Computed values

## cyclo[C(CH2)CCCCHCH]_ads → cyclo[C(CH)CCCCHCH]_ads + H_ads at the ruthenium (10-15) surface
harmonic transition-state theory on optB88-vdW//rev-vdW-DF2 results
remark: the same calculation in rev-vdW-DF2 missed its lab check on barriers
log10 of the forward rate coefficient in s⁻¹ at 200 °C: 6.1
log10 of the forward rate coefficient in s⁻¹ at 300 °C: 7.3
log10 of the forward rate coefficient in s⁻¹ at 400 °C: 8.2
log10(k_rev/s⁻¹) at 300 °C, per site at unit coverages: 7.5

## reaction Ir(EtCp)(cod)* + O* → Ir(EtCp)* + cyclo[CH(O)CH2CH2CHCHCH2CH2CH]* on Ir(111), cod: 1,5-cyclooctadiene
harmonic transition-state theory on RPBE//rev-vdW-DF2 results
remark: the path may rise further; only an estimate, as no saddle converged
lg(k_f/s⁻¹) at 200 °C, site-normalised, unit coverages: 3.5
lg(k_f/s⁻¹) at 300 °C, site-normalised, unit coverages: 4.9
lg(k_f/s⁻¹) at 400 °C, site-normalised, unit coverages: 5.9
log10(k_rev/s⁻¹) at 300 °C, per site at unit coverages: -1.1

## reaction Mo(PhEt)* → Mo* + PhEt* on Mo(111), PhEt: ethylbenzene
harmonic transition-state theory on RPBE//rev-vdW-DF2 results
remark: no saddle, as the path falls straight to the products
log10 of the forward rate coefficient in s⁻¹ at 200 °C: -0.2
log10 of the forward rate coefficient in s⁻¹ at 300 °C: 1.9
log10 of the forward rate coefficient in s⁻¹ at 400 °C: 3.3
log10(k_rev/s⁻¹) at 300 °C, per site at unit coverages: 11.0

## the reaction Ta(CH3)3Cl2* + H* → Ta(CH3)3Cl* + HCl* on Al-terminated Al3Ta(110)
harmonic transition-state theory on r2SCAN+rVV10//rev-vdW-DF2 results
remark: the same calculation in rev-vdW-DF2 missed its lab check on barriers; an adsorbed state has a lower form, perhaps behind a barrier; only an estimate, as no saddle converged
lg(k_f/s⁻¹) at 200 °C, site-normalised, unit coverages: 4.9
lg(k_f/s⁻¹) at 300 °C, site-normalised, unit coverages: 6.1
lg(k_f/s⁻¹) at 400 °C, site-normalised, unit coverages: 7.0